Calculated properties

## SnAuAs [No. 156], (11-20) facet, t_film = 9.8 Å
optB88-vdW results
remark: doubtful: it includes the strain energy of another functional's geometry
surface energy: 0.66 J/m²

## Zn4SSe3 [P3m1], (11-20) surface, 7.9 Å film
PET-OMat-S (machine-learned potential) results
surface energy: 0.26 J/m²

## Al3InAs3Sb [No. 156], (11-20) facet, t_film = 8.3 Å
HSE06 results
surface energy: 0.54 J/m²

## Co2Ir [No. 187], (11-20) facet, t_film = 6.5 Å
PBEsol results
remark: not the ground state
surface energy: 2.99 J/m²

## ZnAg6Ca2 [No. 164], (10-10) facet, t_film = 10.1 Å
r²SCAN+D3(BJ)-ATM results
surface energy: 0.99 J/m²

## RhLaP [No. 109], (110) facet, t_film = 4.3 Å
HSE06 results
remark: doubtful: it includes the strain energy of another functional's geometry
surface energy: 1.13 J/m²

## CuScOS [No. 129], (101) facet, t_film = 9.9 Å
HSE06 results
remark: doubtful: it includes the strain energy of another functional's geometry
surface energy: 0.28 J/m²

## Ga2Ti2Mg [No. 127], (101) facet, t_film = 9.2 Å
PET-MAD-S 1.6 (machine-learned potential) results
surface energy: 1.80 J/m²

## W4Ti3 [No. 42], (010) facet, t_film = 11.3 Å
r²SCAN+rVV10 results
surface energy: 3.05 J/m²

## PbCa2 [No. 62], (100) facet, t_film = 11.0 Å
HSEsol results
remark: doubtful: it includes the strain energy of another functional's geometry
surface energy: 0.66 J/m²

## PtLuP [No. 187], (11-20) facet, t_film = 8.1 Å
r²SCAN results
surface energy: 1.52 J/m²

## Ge2Te3 [No. 166], (11-20) facet, t_film = 4.1 Å
mBEEF results
remark: doubtful: it includes the strain energy of another functional's geometry
surface energy: 0.18 J/m²

## Cs3H2F [I4/mmm], (100) surface, 8.7 Å film
HSEsol results
remark: doubtful: it includes the strain energy of another functional's geometry
surface energy: 0.22 J/m²

## PdAg2F4 [No. 14], (010) facet, t_film = 8.7 Å
r²SCAN results
remark: doubtful: it includes the strain energy of another functional's geometry
surface energy: 0.46 J/m²

## GaAuZr [No. 62], (110) facet, t_film = 6.9 Å
HSE06 results
remark: doubtful: it includes the strain energy of another functional's geometry
surface energy: 1.79 J/m²

## V5Nb [No. 164], (10-10) facet, t_film = 14.8 Å
PBEsol results
surface energy: 2.83 J/m²